Calculated properties

1. Ce2EuSi2S8 (Cc): r2SCAN meta-GGA spin splitting between the valence band edges 2.19 eV, absolute difference between majority- and minority-spin CBM energies 0.81 eV
2. K4AgPu3O12 (potassium silver plutonium oxide) (C2/m): r²SCAN+U spin splitting between the valence band edges 0.01 eV, absolute difference between majority- and minority-spin CBM energies 0.39 eV